DFT results

Q: What does MACE-MPA-0 (machine-learned potential) give for a Pt atom occupying a Cr lattice site (Pt_Cr) (6-fold site) in C14 TiCr2 (1 in 24)?
A: The substitution energy is -1.40 eV.

Task: estimate the PET-OMat-S (machine-learned potential) result for a neutral Mn vacancy (V_Mn) in MnAu5Cu (space group P4/mmm) (28-atom cell, from the pure elements).
Answer: formation energy 0.46 eV

Q: What does r2SCAN+rVV10 give for a Mn atom occupying a vanadium lattice site (Mn_V) (site 3 of 3) in V3WAl2C2 (space group P3m1) (1 in 12) (remark: doubtful)?
A: The net spin moment of the cell is 2.692 μB.

Task: estimate the r2SCAN result for Zn2SnSi2O8 (space group C2/m).
Answer: calculated widest gap near the Fermi level 2.314 eV and calculated gap between filled and empty levels 2.314 eV

Task: estimate the LDA result for La3Cu4P4 (space group Immm).
Answer: density of states within about 0.4 eV of the Fermi level 0.372 states/eV per atom

Q: What does MS1 give for neutral H at an interstitial site (H_i) in Hf2V2C3N (space group Pmmm) (32-atom cell)?
A: The density of states within about 0.4 eV of the Fermi level is 0.456 states/eV per atom.

Task: estimate the PBEsol result for a neutral Nb vacancy (V_Nb) (next to 3 Nb and 5 Ru) in Nb2Ru (space group P-3m1) (54-atom cell).
Answer: density of states within about 0.4 eV of the Fermi level 0.636 states/eV per atom

Q: What does PBEsol give for neutral antisite Hg on the Si sublattice (Hg_Si) in Cu2HgSiSe2Te2 (space group Fmm2) (32-atom cell)?
A: The density of states within about 0.4 eV of the Fermi level is 0.317 states/eV per atom.

Task: estimate the HSE06 result for an As atom occupying a P lattice site (As_P) (site 2 of 3) in InAl4N2P3 (space group R3m) (16.7% As).
Answer: calculated gap between filled and empty levels 0.000 eV

Task: estimate the r2SCAN result for WCr3 (space group Fm-3m) (remark: doubtful).
Answer: mean Fermi velocity 3.169 10⁵ m/s

Task: estimate the rMS-RPBEl result for GeRhTe3 (space group R-3) (remark: doubtful: it includes the strain energy of another functional's geometry).
Answer: formation energy -0.30 eV per atom

Task: estimate the v2-sregTM result for a (001)-oriented surface of SrMg2Pt (space group Cmcm) (8.1 Å film).
Answer: work function 3.26 eV

Task: estimate the r2SCAN+D3(BJ) result for N substituting for O (next to 2 Ta) in Sr2TaNb4O9 (space group P4/mmm) (1 in 18).
Answer: substitution energy 2.38 eV

Task: estimate the MACE-MPA-0 (machine-learned potential) result for a neutral Mn vacancy (V_Mn) (site 1 of 2) in Mn2Fe9Co5 (space group P4/mmm) (32-atom cell, from the pure elements).
Answer: formation energy 1.49 eV

Task: estimate the LDA result for a (110)-oriented surface of SrLaCoH6 (space group F-43m) (10.3 Å film) (remark: doubtful: it includes the strain energy of another functional's geometry).
Answer: surface energy 0.97 J/m²

Q: What does r2SCAN+rVV10 give for a Ga atom occupying a Mn lattice site (Ga_Mn) in CsLiMnTe2 (space group I-4m2) (1 in 5) (remark: not the ground state)?
A: The net spin moment of the cell is 19 μB and the largest spin moment on one atom is 4.473 μB.

Task: estimate the PBEsol result for a (010)-oriented surface of TiTaMo3 (space group Fmm2) (6.8 Å film) (remark: doubtful: the average over energy may be far from the value at the Fermi level itself, and can even change the other way).
Answer: density of states within about 0.2 eV of the Fermi level 1.134 states/eV per atom

Q: What does mBEEF give for a (100) film of SrAg2GaS4 (about 10 Å thick (on the ordered crystal's own axes), with Te for the outermost S)?
A: The density of states within about 0.2 eV of the Fermi level is 0.449 states/eV per atom.

Task: estimate the r2SCAN result for La2Ir2Au (space group P2/m).
Answer: density of states within about 0.4 eV of the Fermi level 0.580 states/eV per atom, shear modulus (Hill average) 20.43 GPa, Young's modulus (Hill average) 57.24 GPa, Poisson's ratio (Hill average) 0.401, longitudinal speed of sound in a polycrystal 3.199 km/s and transverse speed of sound in a polycrystal 1.299 km/s

Task: estimate the r2SCAN result for a Ge atom occupying a Pb lattice site (Ge_Pb) in Th5Pb3 (space group P63/mcm) (1 in 12).
Answer: substitution energy -0.47 eV

Task: estimate the PBEsol+DMFT result for Ti2Cr2CN3 (space group R-3m).
Answer: largest lasting moment of a d shell in the paramagnet 2.298 μB and largest instantaneous moment of a d shell 2.773 μB

Task: estimate the r2SCAN+D3(BJ) result for a neutral F interstitial in MgCd5S6 (space group R3) (24-atom cell, from the pure elements).
Answer: formation energy -1.73 eV

Task: estimate the r2SCAN result for a neutral Se-on-Zn antisite (site 2 of 3) in CdZn5S5Se (space group R3) (24-atom cell).
Answer: mean outward shift of the defect site's first shell of neighbours 0.181 Å and largest shift of a host atom 0.357 Å

Q: What does vdW-DF3-opt1 give for Pb5STe4 (space group R-3m) (remark: doubtful)?
A: The mean electron effective mass is 0.13 electron masses.

Task: estimate the PET-OMat-S (machine-learned potential) result for Co2Ag3Cu3 (space group R-3m).
Answer: bulk modulus 125 GPa

Task: estimate the HSEsol result for the (010) surface of NbRhNi (space group Amm2) (7.2 Å film) (remark: doubtful: it includes the strain energy of another functional's geometry).
Answer: surface energy 2.87 J/m²

Q: What does PBEsol give for a (10-10)-oriented surface of Ca3IrIn3Ge2 (space group P-62m) (6.3 Å film)?
A: The work function is 3.56 eV.

Task: estimate the SevenNet-0+D3(BJ) (machine-learned potential) result for YLuO3 (space group R3c).
Answer: lowest optical phonon at the zone centre (negative if imaginary) 119.2 cm⁻¹

Q: What does PBEsol give for a slab cut parallel to the (110) plane of Nb5Pd4As4 (about 7 Å thick, with Pt for the outermost Pd)?
A: The density of states within about 0.2 eV of the Fermi level is 0.519 states/eV per atom.

Task: estimate the HSE06 result for HCoOCl (space group P63mc).
Answer: calculated widest gap near the Fermi level 4.418 eV, calculated gap between filled and empty levels 4.418 eV and largest spin moment on one atom 2.700 μB

Q: What does SOGGA give for a neutral C vacancy (V_C) (next to 3 Nb and 3 Ti) in Ta2Nb2TiC5 (space group R3m) (40-atom cell, from the pure elements) (remark: doubtful: it includes the strain energy of another functional's geometry)?
A: The formation energy is 0.64 eV.

Q: What does r2SCAN+SOC give for a neutral Zr vacancy in Hf3Zr3TaN8 (space group R-3m) (30-atom cell)?
A: The density of states within about 0.4 eV of the Fermi level is 0.196 states/eV per atom.